When BeCdSi2As4 in I-4 is calculated with r2SCANh, the electronic contribution to the dielectric constant is 10.00, the lowest zone-centre optical mode frequency is 81 cm-1 and the highest optical phonon frequency for q → 0 including the nonanalytic term is 483 cm-1.